First-principles data

We ran DFT (PBEsol) on GaAlBP3 (P3m1) and found that its elastic constant C13 is 51.51 GPa, its elastic constant C33 is 241.7 GPa, its elastic constant C44 is 52.24 GPa, its VRH Poisson's ratio is 0.247, its empirically estimated Vickers hardness is 9.097 GPa and its polycrystalline longitudinal sound velocity is 7.477 km s⁻¹.
We ran DFT (PBEsol) on NbZn2Ag (P4/mmm) (fixed NbAu2Ag cell) and found that its ρλ perpendicular to the c-axis is 10.62 10⁻¹⁶ Ω m² and its ρλ along the c-axis is 15.95 10⁻¹⁶ Ω m².
We ran HSE06+D3(BJ) on MgSnO3 (P2_1/m) ((001) biaxial strain, ε∥ = +3%, ε⊥ = 0) and found that its theoretical lowest direct band-gap energy E_dir is 3.467 eV, its ΔE vs. the undeformed cell is 16.03 meV/atom and its mean biaxial stress (tension positive) is 6.038 GPa.
When BaMgZnAl (F-43m) (at 1.5 GPa) is calculated with r2SCAN meta-GGA, the cell volume per atom is 25.1 Å^3/atom.
We ran r2SCAN meta-GGA on Ba3TaNbO8 (R3m) (remark: doubtful) and found that its hole eff. mass (directional harmonic avg.) is 2.356 m_e.
We ran rev-vdW-DF2 on MgHgO2 (R-3m) (+1.2% uniaxial strain along [0001]) and found that its cell volume per atom is 13.6 Å^3/atom.
We ran DFT (PBEsol) on Zr4V4Al3Ga (Amm2) and found that its E_form is -0.26 eV/atom.
We ran DFT-LDA on GeSb2Se4 (R-3m) and found that its min. optical phonon freq. at Γ (imag. as negative) is 44.18 cm^-1.
We ran r2SCAN meta-GGA on ordered Sc0.5Ga0.5N (R3m) and found that its E_form is -1.19 eV/atom.
When PbVAsO6 (P312) is calculated with DFT (PBEsol), the min. optical phonon freq. at Γ (imag. as negative) is -127.7 cm^-1.
We ran HSE06 hybrid DFT on InB3As2Sb2 (P-4m2) and found that its theoretical band gap is 0.53 eV.
We ran MACE-MPA-0 (machine-learned potential) on Ru2TiMoSi4 (Pm) and found that its E_form is -0.45 eV/atom.
When Pb2HgZn3Te6 (P3m1) is calculated with r2SCAN meta-GGA, the effective mass of electrons is 0.61 m_e.
When MgRuIrGe (F-43m) is calculated with PET-OMat-S (machine-learned potential), the cell volume per atom is 14.3 Å^3/atom.
When Zr2Ti2PbSb (I4mm) is calculated with DFT-LDA, the cell volume per atom is 19.9 Å^3/atom.
When zinc-blende MgSe (F-43m) (+2.25% biaxial strain in the (111) plane) is calculated with PET-MAD-S 1.6 (machine-learned potential), the ΔE vs. the undeformed cell is 7.439 meV/atom and the mean biaxial stress (tension positive) is 1.957 GPa.